Simulation summary

## SiCl2 adsorbed on Si-terminated C49-TiSi2(021) (axes a < c < b)
RPBE//rev-vdW-DF2 results
remark: the same calculation in rev-vdW-DF2 missed its lab check
surface binding energy of the adsorbate, Eb (negative if bound): -1.49 eV
ΔE_form with HCl, SiH4 and H2 gases as the energy reference: -1.57 eV

## EtOH adsorbed on amorphous Al2O3 with 7.2 F per nm², adsorbed as the whole molecule, 0.90 per square nanometre
r²SCAN+rVV10 results
remark: not checked against measurements; one small patch, and a learned potential made the glass; the surface is metastable, as it has a lower form
adsorption energy, negative when adsorption is favourable: -1.70 eV

## SiCl3F(ads) on Mo3Si(110) with Si termination
RPBE//rev-vdW-DF2 results
remark: the same calculation in rev-vdW-DF2 missed its lab check
surface binding energy of the adsorbate, Eb (negative if bound): 0.27 eV
E_f (vs. HF(g), SiH4(g), HCl(g), H2(g)): -2.94 eV

## ZnEt2 adsorbed on fluorinated monoclinic HfO2(001), with 7.6 bridging F per nm², coverage 0.95 per nm², intact
r²SCAN+rVV10 results
remark: not checked against measurements; one of several forms of this termination; the surface is metastable, as it has a lower form
adsorption energy, negative when adsorption is favourable: -1.29 eV

## CF2/Cu2O(111) adsorption system with a bare substrate, adsorbed as the whole molecule, 0.81 per square nanometre
r²SCAN+rVV10 results
remark: not checked against measurements; at best metastable, as a reacted form is lower in r2SCAN+rVV10
adsorption energy, negative when adsorption is favourable: -2.15 eV

## N2H4 adsorbed on β-Si3N4(0001) with 6.0 F and 6.0 NH per nm², coverage 0.67 per nm², intact
r²SCAN+rVV10 results
remark: not checked against measurements
adsorption energy, negative when adsorption is favourable: -0.57 eV

## ZrCl4 on the fluorinated (111) surface of bixbyite Y2O3 carrying 3.1 bridging F atoms per nm², adsorbed as the whole molecule, 0.52 per square nanometre
r²SCAN+rVV10 results
remark: not checked against measurements; partly dissociated, with a bond stretched by over 18%; at best metastable, as a reacted form is lower in r2SCAN+rVV10
adsorption energy, negative when adsorption is favourable: -3.25 eV

## H2 on (CH3)3CN-precovered Mo(110) (2.9 (CH3)3CN/nm²), A = 1.75 nm²
rev-vdW-DF2 results
remark: this method missed its lab check on clean surfaces; an adsorbed state may be short-lived; it may split as it lands
surface binding energy of the adsorbate, Eb (negative if bound): -0.37 eV

## H(ads) on bare Cu(110), atomic adsorption, 0.93/nm² coverage
r²SCAN+rVV10 results
remark: this method missed its lab check
adsorption energy, negative when adsorption is favourable: -2.65 eV
adsorption energy relative to ½ H2: -0.31 eV

## C2H6 adsorbed on θ-TaN(0001), with a full layer of NH in the places of the next N, coverage 1.12 per nm², intact
rev-vdW-DF2 results
remark: not checked against measurements; an idealized termination
adsorption energy, negative when adsorption is favourable: -0.21 eV

## CO2 adsorbed on bare AlN(10-10), coverage 1.08 per nm², intact
ωB97M-V//r²SCAN+rVV10 results
remark: not checked against measurements
adsorption energy, negative when adsorption is favourable: -2.79 eV

## SiCl4 adsorbed on α-cristobalite SiO2(101) with 4.9 Cl per nm², adsorbed as the whole molecule, 0.61 per square nanometre
HSE06-D3//r²SCAN+rVV10 results
remark: not checked against measurements
adsorption energy, negative when adsorption is favourable: -0.43 eV